Computed values

DFT (r2SCAN) run on a-InGaZnO (In:Ga:Zn = 1:1:4), O atom (bonded to 4 Zn; 3.16 Å from the defect) at an O vacancy holding one H (charge +1; as H on metal; the missing O was bonded to 1 Ga and 2 Zn; nearest metals Ga at 1.7 Å, Zn at 1.9 Å, Zn at 2.9 Å, Ga at 3.4 Å and Zn at 3.4 Å) (remark: such values missed their lab check; a learned potential made the glass) finished: quadrupole coupling C_Q of ¹⁷O = 1.55 MHz, field-gradient asymmetry η = 0.06